Simulation summary

Task: estimate the r2SCAN meta-GGA result for Ru2CoAl3 (No. 65).
Answer: density of states within about 0.2 eV of the Fermi level 0.659 states/eV per atom